Computed values

According to r²SCAN0, gadolinium cuprate (Gd₂CuO₄) (I4/mmm) has a formation energy of -2.93 eV/atom.